Simulation summary

Cu2WS2Se2 in P2 by rev-vdW-DF2 => minimum first-shell distance around Cu 2.296 Å, maximum first-shell Cu–neighbour separation r_max 2.747 Å
NiCuAl2 in P2/m by PBEsol => minimum first-shell distance around Cu 2.525 Å, maximum first-shell Cu–neighbour separation r_max 2.710 Å
2H-CuInO2 in P63/mmc, -3% biaxial strain in the (0001) plane, other dimensions held by PBEsol (remark: doubtful) => minimum first-shell distance around Cu 1.817 Å, maximum first-shell Cu–neighbour separation r_max 1.817 Å
Ag3Cu3Sn2 in Pm by PBEsol => minimum first-shell distance around Cu 2.702 Å, maximum first-shell Cu–neighbour separation r_max 2.968 Å
Ag2CuSn in Pm by PBEsol => minimum first-shell distance around Cu 2.703 Å, maximum first-shell Cu–neighbour separation r_max 3.055 Å
Ni2AgCu3 in Pm by PBEsol => minimum first-shell distance around Cu 2.457 Å, maximum first-shell Cu–neighbour separation r_max 2.690 Å
InCu7O4 in P2/m by PBE => minimum first-shell distance around Cu 1.858 Å, maximum first-shell Cu–neighbour separation r_max 1.891 Å
CoAu2Cu in C2/m by PBEsol => minimum first-shell distance around Cu 2.666 Å, maximum first-shell Cu–neighbour separation r_max 2.823 Å